Calculated properties

Formula	System	Method	Remark	Result
Co-doped Σ9 (114)[1-10] symmetric tilt grain boundary of fcc Cu	one solute atom per 1.08 nm²	r²SCAN	not checked against measurements	free-surface segregation energy, ΔE_seg^FS, relative to substitutional solute in bulk Cu, for the lowest-energy site on either fracture surface (negative = segregation favored) 0.05 eV
S at the coincidence interface of Cu(111) with N-terminated WC-type TaN(0001)	one solute atom per 0.66 nm², matched at 4:3 surface cells, rotated by 30°, TaN strained by -0.6% and -0.6%	r²SCAN	not checked against measurements; an idealized interface, with no sites tried inside the TaN; the fracture surfaces are metastable; the host has moments that may be an artifact	E_seg^FS, solute from a bulk substitutional site in Cu to the Cu fracture surface (negative = binding) -2.22 eV
Zn at the Cu(111)/TiN(111) coincidence interface with Ti-terminated TiN	one solute atom per 0.66 nm², matched at 4:3 surface cells, rotated by 30°, TiN strained by -2.4% and -2.4%	r²SCAN	not checked against measurements; an idealized interface, with no sites tried inside the TiN; the conductor would break within itself first	E_seg^FS, solute from a bulk substitutional site in Cu to the Cu fracture surface (negative = binding) -0.25 eV